DFT results

rev-vdW-DF2 run on SiH (P-3m1), -2% biaxial strain in the (0001) plane finished: strain energy E_s = 5.946 meV/atom, mean biaxial stress (tension positive) = -2.925 GPa
PET-OMAD-S (machine-learned potential) run on GeSi2N4 (P21/m), +0.8% uniaxial strain along [001] finished: strain energy E_s = 0.606 meV/atom, uniaxial normal stress (compression negative) = 2.200 GPa
PBEsol run on SnGe4Si (Imm2, no. 44), (001) in-plane biaxial strain of +1% (remark: doubtful) finished: strain energy E_s = 1.533 meV/atom
MACE-MPA-0 (machine-learned potential) run on Cs6AuCuO2 (P-6m2), -1% biaxial strain in the (0001) plane finished: strain energy E_s = 0.682 meV/atom, mean biaxial stress (tension positive) = -0.285 GPa
GFN1-xTB (tight binding) run on ordered Si0.5Ge0.5 (P-6m2, no. 187), (10-10) in-plane biaxial strain of -1.5% finished: strain energy E_s = 5.047 meV/atom, mean biaxial stress (tension positive) = -2.325 GPa
SevenNet-0 (machine-learned potential) run on Sn3Ge4Se4Te3 (R3m), +1.6% biaxial strain in the (0001) plane finished: strain energy E_s = 2.923 meV/atom, mean biaxial stress (tension positive) = 1.024 GPa
GFN1-xTB (tight binding) run on ordered Sn0.25Ge0.5625Si0.1875 (Cm, no. 8), (100) in-plane biaxial strain of -1% finished: strain energy E_s = 2.055 meV/atom, mean biaxial stress (tension positive) = -1.313 GPa
MACE-MPA-0 (machine-learned potential) run on SnSiO4 (Cmmm), +4.5% shear strain between [010] and [100] finished: strain energy E_s = 4.641 meV/atom, τ = 3.216 GPa
PET-OMat-S (machine-learned potential) run on Fe3CoPdNi7 (Pmm2, no. 25), (001) in-plane biaxial strain of +1.5%, no out-of-plane cell relaxation finished: strain energy E_s = 5.463 meV/atom, mean biaxial stress (tension positive) = 5.205 GPa
SevenNet-0 (machine-learned potential) run on CdInGaO4 (Imma), -2.25% biaxial strain in the (100) plane finished: strain energy E_s = 9.662 meV/atom, mean biaxial stress (tension positive) = -5.208 GPa
EAM (force field) run on Co2Ni2CuPd (P3m1), +1% uniaxial strain along [0001] finished: strain energy E_s = 0.848 meV/atom, uniaxial normal stress (compression negative) = 2.264 GPa
PBEsol run on In2Ga3AlAs6 (Cm, no. 8), -1% [100] uniaxial strain finished: strain energy E_s = 0.872 meV/atom, uniaxial normal stress (compression negative) = -1.089 GPa
PET-OMat-S+D3(BJ) (machine-learned potential) run on ordered W0.25Mo0.75S2 (Pmm2, no. 25), (001) in-plane biaxial strain of +1.6% finished: strain energy E_s = 3.698 meV/atom, mean biaxial stress (tension positive) = 1.998 GPa
MACE-MPA-0+D3(BJ) (machine-learned potential) run on AgNbS3 (R3c), +3.6% uniaxial strain along [1-100] finished: strain energy E_s = -8.618 meV/atom, uniaxial normal stress (compression negative) = 2.613 GPa
GFN1-xTB (tight binding) run on Co3Ni2Si10 (R-3m, no. 166), (11-20) in-plane biaxial strain of -4.5% finished: strain energy E_s = 40.45 meV/atom, mean biaxial stress (tension positive) = -11.09 GPa
Stillinger-Weber (force field) run on ordered HgS0.5Se0.5 (P3m1, no. 156), +2% [0001] uniaxial strain finished: strain energy E_s = 2.232 meV/atom, uniaxial normal stress (compression negative) = 1.359 GPa
GFN1-xTB (tight binding) run on Ru3IrO8 (Cmmm, no. 65), (010) in-plane biaxial strain of -1% finished: strain energy E_s = 2.183 meV/atom, mean biaxial stress (tension positive) = -3.055 GPa
Stillinger-Weber (force field) run on wurtzite ZnS (P63mc, no. 186), (10-10) in-plane biaxial strain of +1% finished: strain energy E_s = 1.167 meV/atom, mean biaxial stress (tension positive) = 0.907 GPa
PET-MAD-S 1.6 (machine-learned potential) run on hexagonal Laves phase ZrOs2, (0001) in-plane biaxial strain of +2.4% finished: strain energy E_s = 25.48 meV/atom, mean biaxial stress (tension positive) = 9.478 GPa
PET-OMat-S (machine-learned potential) run on MgCu4Sn (F-43m, no. 216), +1% [110] uniaxial strain finished: strain energy E_s = 0.633 meV/atom, uniaxial normal stress (compression negative) = 1.373 GPa
PET-OMat-S (machine-learned potential) run on Mg2LaNi9 (R-3m, no. 166), (0001) in-plane biaxial strain of -1% finished: strain energy E_s = 2.053 meV/atom, mean biaxial stress (tension positive) = -2.452 GPa
rev-vdW-DF2 run on ordered Sn0.25Ge0.75Te (Pm, no. 6), (001) in-plane biaxial strain of +2% finished: strain energy E_s = 5.047 meV/atom, mean biaxial stress (tension positive) = 1.416 GPa
GFN1-xTB (tight binding) run on WS2, freestanding sheet, biaxial in-plane strain ε = +1.2% finished: strain energy E_s = 3.642 meV/atom, mean normal membrane stress (tension positive) = 1.597 N/m
LDA run on MoCrS4 (P-6m2, no. 187), (0001) in-plane biaxial strain of -1.2% finished: strain energy E_s = 4.333 meV/atom, mean biaxial stress (tension positive) = -3.707 GPa